Computed values

Ta2N [P-31m], Cl trapped at a vacancy of Ta by r²SCAN (remark: not checked against measurements; the lowest interstitial has a host atom off its site, which may take a high barrier to reach) -> log10 of the vacancy-to-host-atom ratio at which half of the chlorine is trapped at 100 °C -65.5, log10 of the vacancy-to-host-atom ratio at which half of the chlorine is trapped at 400 °C -36.6, log10 of the vacancy-to-host-atom ratio at which half of the chlorine is trapped at 800 °C -23.2